[transition-state theory on HSE06-D3(BJ)//r2SCAN+rVV10] a-HfO2 with a surface OH coverage of 6.7 per nm², reaction O-H* + Hf(NMe2)4 → O-Hf(NMe2)3* + HNMe2 (Hf(NMe2)4 = tetrakis(dimethylamido)hafnium) at a full inhibitor layer of hexanethiol (bound by HexSH + OH* → C6H13S* + H2O; 4.2 per nm²), less one molecule per cell,, cell footprint 1.19 nm², gas pressure set to 10 Pa (remark: not checked against measurements; from a constrained structure, not a true saddle; one patch of a glass that a learned potential made; the top may be a constrained point on the way into the layer; with estimated vibrations): log10(k/s⁻¹) from the adsorbed state at 250 °C = -4.0
[transition-state theory on optB88-vdW//r2SCAN+rVV10] Si(110):H with one Si–H bond per top-layer atom, reaction MoOCl4 → MoOCl3* + Cl* (opening one of the surface's Si-Si bonds), cell footprint 1.25 nm², gas pressure set to 10 Pa (remark: r2SCAN+rVV10 missed its lab check on sticking probabilities; a higher saddle may lie on the way; a spin crossing wasn't calculated; an approximate top, which may be no true saddle; an electron probably moves on adsorption; its electronic state is in doubt): log10(k/s⁻¹) from the adsorbed state at 250 °C = -3.9
[transition-state theory on optB88-vdW//r2SCAN+rVV10] clean (110) facet of W, reaction TaCl5 → TaCl4* + Cl* at a full inhibitor layer of aniline (bound by aniline → C6H6N* + ½ H2; 2.7 per nm²), cell footprint 1.48 nm², gas pressure set to 10 Pa (remark: not checked against measurements; an unconfirmed saddle; with estimated vibrations): log10(k/s⁻¹) from the adsorbed state at 400 °C = 11.7
[transition-state theory on HSE06-D3(BJ)//r2SCAN+rVV10] wurtzite CoO(0001) with 5.7 bridging OH per nm² (a model of native cobalt oxide), reaction O-[C3H9Si]* + Ru(EtCp)2 → O-Ru(EtCp)* + [C3H9Si]EtCp (Ru(EtCp)2 = bis(ethylcyclopentadienyl)ruthenium) at a full inhibitor layer of (dimethylamino)trimethylsilane (bound by SiMe3(NMe2) + H* → SiC3H9* + C2H7N; 2.8 per nm²), less one molecule per cell,, cell footprint 1.40 nm², gas pressure set to 10 Pa (remark: not checked against measurements; a higher saddle may lie on the way; from a constrained structure, not a true saddle; with estimated vibrations): log10(k/s⁻¹) from the adsorbed state at 250 °C = -30.8
[transition-state theory on HSE06-D3(BJ)//r2SCAN+rVV10] β-Si3N4(0001) with 6.0 OH and 6.0 NH per nm², carrying the product of Ru(chd)(CO)3 → Ru(chd)(CO)2* + CO, reaction Ru(chd)(CO)2* + H2 → RuH(CO)2(chd·H)* (and then RuC8H10O2 leaves to the gas), cell footprint 1.50 nm², gas pressure set to 10 Pa (remark: not checked against measurements; a higher saddle may lie on the way; a lower path may exist; an unconfirmed saddle; the adsorbed and transition states count from slightly different forms of the surface; the reference surface relaxed to a lower form; the saddle may be that of another motion; the slab has a lower form; with estimated vibrations): log10(k/s⁻¹) from the adsorbed state at 250 °C = 1.8
[transition-state theory on ωB97M-V//r2SCAN+rVV10] a-Al2O3 with a surface OH coverage of 7.2 per nm², reaction [C8H11O2Si]* + Mo(CO)6 → [C8H11O2Si]Mo(CO)5* + CO at a full inhibitor layer of trimethoxy(phenyl)silane (bound by SiPh(OMe)3 + H* → SiC8H11O2* + CH4O; 1.8 per nm²), less one molecule per cell,, cell footprint 1.11 nm², gas pressure set to 10 Pa (remark: not checked against measurements; one patch of a glass that a learned potential made; the slab has a lower form; with estimated vibrations): log10(k/s⁻¹) from the adsorbed state at 250 °C = -1.1
[transition-state theory on optB88-vdW//r2SCAN+rVV10] amorphous MoO3 with 4.1 OH per nm² (a model of molybdenum's native oxide), reaction Ru(tmm)(CO)3 → Ru(tmm)(CO)2* + CO (Ru(tmm)(CO)3 = tricarbonyl(trimethylenemethane)ruthenium) at a full inhibitor layer of acetic acid (bound by AcOH + OH* → C2H3O2* + H2O; 4.1 per nm²), 1.46 nm² cell, gas at 10 Pa (remark: not checked against measurements; a structure isn't fully relaxed; from a constrained structure, not a true saddle; one patch of a glass that a learned potential made; the reference layer relaxed to a lower form; with estimated vibrations): log10(k/s⁻¹) from the adsorbed state at 250 °C = -2.1, log10 of the reverse rate constant in s⁻¹ at 250 °C = 5.8
[transition-state theory on rev-vdW-DF2//r2SCAN+rVV10] H-passivated Ge(100)-2×1 with each dimer atom bonded to one H, reaction Ge-H* + MoOCl4 → Ge-MoOCl3* + HCl, cell footprint 1.28 nm², gas pressure set to 10 Pa (remark: this method missed its lab check on sticking probabilities; an electron probably moves on adsorption; the path was followed in a higher electronic state; with estimated vibrations): log10(k/s⁻¹) from the adsorbed state at 250 °C = 3.5
[transition-state theory on rev-vdW-DF2//r2SCAN+rVV10] clean (110) facet of Mo, reaction [C4H9S]* + ZnEt2 → Et* + [C4H9S]ZnEt* (ZnEt2 = diethylzinc) at a full inhibitor layer of butanethiol (bound by BuSH → C4H9S* + ½ H2; 5.9 per nm²), less one molecule per cell,, cell footprint 1.54 nm², gas pressure set to 10 Pa (remark: not checked against measurements; from a constrained structure, not a true saddle; the top may be a constrained point on the way into the layer; with estimated vibrations): log10(k/s⁻¹) from the adsorbed state at 250 °C = 8.2
[transition-state theory on rev-vdW-DF2//r2SCAN+rVV10] bare TiN(100), reaction [C6H5N]H* + WF6 → [C6H5N]WF5* + HF at a full inhibitor layer of aniline (bound by aniline → C6H6N* + ½ H2; 4.5 per nm²), less one molecule per cell,, 1.78 nm² cell, gas at 10 Pa (remark: not checked against measurements; from a constrained structure, not a true saddle; the adsorbed precursor is ionized, so this holds only at about one per cell; the top may be a constrained point on the way into the layer; with estimated vibrations): log10(k/s⁻¹) from the adsorbed state at 400 °C = 7.1
[transition-state theory on ωB97M-V//r2SCAN+rVV10] (101) surface of α-cristobalite SiO2 with 4.9 single Si-OH groups per nm², reaction O-H* + Hf(MeCp)2Me(OMe) → O-Hf(MeCp)2(OMe)* + CH4 (Hf(MeCp)2Me(OMe) = methoxo(methyl)bis(methylcyclopentadienyl)hafnium), cell footprint 1.63 nm², gas pressure set to 10 Pa (remark: r2SCAN+rVV10 missed its lab check on sticking probabilities; an upper limit; with estimated vibrations): log10(k/s⁻¹) from the adsorbed state at 250 °C = 2.1
[transition-state theory on rev-vdW-DF2//r2SCAN+rVV10] bare Ru(0001), reaction RuO4 → RuO3* + O* at a full inhibitor layer of octylphosphonic acid (bound by OctPO3H2 → PC8H18O3* + ½ H2; 5.7 per nm²), 1.57 nm² cell, gas at 10 Pa (remark: not checked against measurements; from a constrained structure, not a true saddle; its electronic state is in doubt; the top may be a constrained point on the way into the layer; with estimated vibrations): log10(k/s⁻¹) from the adsorbed state at 250 °C = -17.6